We ran r²SCAN on Ni3B (nickel boride) in P2_1/m and found that its unscreened free-carrier plasma energy ħω_p is 4.42 eV, its minimum principal-axis bare plasma energy ħω_p,min is 3.95 eV, its lowest plasmon energy is 15.73 eV, its plasmonic quality factor −ε1/ε2 at 633 nm is 0.58, its fraction of incident sunlight absorbed by an opaque specimen is 36 % and its fraction of daylight transmitted by a 10-nm-thick film is 32 %.